CaZnSn [Pnma] by r²SCAN => density of states within about 0.4 eV of the Fermi level 0.217 states/eV per atom
CoMnO6Y2 [P21/c], (010) surface plane, 11.1 Å thick by r2SCAN+rVV10 => largest spin moment on one atom 2.731 μB
Y2MnS4 [Cmc21], O substituting for S (site 4 of 4), 1 in 16 by r2SCAN+rVV10 (remark: not the ground state) => net spin moment of the cell 20 μB, largest spin moment on one atom 4.467 μB
AgMg2Ni [P4/mmm], Ag_Ni⁰ center, calculated in a cell of 32 atoms by r²SCAN => density of states within about 0.4 eV of the Fermi level 0.394 states/eV per atom